Calculated properties

bare Ru(0001) surface, surface Ru atom (bonded to H and 9 Ru; level with the adsorbate-free surface's top heavy atom; one of 4 alike) beside reacted SiH4 (split into SiH (on Ru) and 3 × H (on Ru)), adsorbed at a surface density of 0.99 × 10¹⁴ per cm² by r2SCAN on r2SCAN+rVV10 geometries (remark: other products may be lower) -> Ru Bader charge (ground state) 0.02 e, QTAIM charge of Ru in the presence of the core hole, including the hole's charge -0.26 e
bare RuAl (110) substrate, surface Ru atom (bonded to H, 6 Al and 4 Ru, and to Si of the adsorbate; 0.1 Å above the adsorbate-free surface's top heavy atom) beside reacted SiHMe3 (split into C2H6Si (on Ru), H (on Ru) and CH3 (on Ru)), adsorbed at a surface density of 1.00 × 10¹⁴ per cm² by r2SCAN on r2SCAN+rVV10 geometries (remark: other products may be lower) -> Ru Bader charge (ground state) -1.84 e, QTAIM charge of Ru in the presence of the core hole, including the hole's charge -1.70 e